Simulation summary

1. MAB phase Mo2AlB2 (space group No. 65): SevenNet-l3i5 (machine-learned potential) cell volume per atom 11.2 A^3/atom
2. CsNa3La2Ru2O12 (space group No. 115): DFT-PBEsol cell volume per atom 15.0 A^3/atom
3. GaO (space group Immm): r²SCAN+D3(BJ) cell volume per atom 13.2 A^3/atom
4. MgCu2Zn3O6 (space group No. 157): DFT-r2SCAN cell volume per atom 11.7 A^3/atom
5. LaGaAl2O6 (space group P-1): MACE-MPA-0+D3(BJ) (machine-learned potential) cell volume per atom 12.4 A^3/atom
6. Ba3GeO (space group Pnma): MACE-MPA-0 (machine-learned potential) cell volume per atom 32.0 A^3/atom
7. Rb2AgRhCl6 (space group No. 225): DFT-r2SCAN cell volume per atom 25.3 A^3/atom
8. Ag6Cu (space group No. 71): DFT-PBEsol cell volume per atom 16.0 A^3/atom
9. Sr4HfTiO8 (space group No. 65): DFT-HSE06 cell volume per atom 14.3 A^3/atom
10. AlGaSe3 (space group Cc): DFT-HSE06 cell volume per atom 28.2 A^3/atom
11. SrCuCl4 (space group I4/mcm): DFT-PBEsol cell volume per atom 24.1 A^3/atom
12. GdCoPb3 (space group No. 42): PET-OMat-S (machine-learned potential) cell volume per atom 26.4 A^3/atom
13. Hg6Zn5CdSe4Te8 (space group Fmm2): DFT-r2SCAN cell volume per atom 30.3 A^3/atom
14. ZrSiGe (space group Pm): DFT-r2SCAN cell volume per atom 17.5 A^3/atom
15. Co2Rh3NiAl6 (space group No. 71): DFT-PBEsol cell volume per atom 12.4 A^3/atom
16. Mg2Pt5P2 (space group No. 123): DFT (LDA) cell volume per atom 15.0 A^3/atom
17. BaSr2Au3In9 (space group No. 42): PET-OMAD-S (machine-learned potential) cell volume per atom 26.2 A^3/atom
18. Rh2WO6 (space group No. 136): PET-OMat-S (machine-learned potential) cell volume per atom 11.1 A^3/atom
19. Zr4PtAg (space group No. 123): DFT-r2SCAN cell volume per atom 20.7 A^3/atom
20. Nb2AsP (space group Imm2): DFT-r2SCAN cell volume per atom 16.7 A^3/atom
21. K2RuOsO2Cl8 (space group No. 2): r²SCAN+D3(BJ) cell volume per atom 22.1 A^3/atom
22. Hf2NbGe2 (space group P4/mbm): PET-OMat-S (machine-learned potential) cell volume per atom 18.2 A^3/atom
23. RhCuAg7 (space group No. 44): DFT-HSE06 cell volume per atom 16.6 A^3/atom
24. Pt3Cu4Sn (space group No. 2): DFT-r2SCAN cell volume per atom 14.1 A^3/atom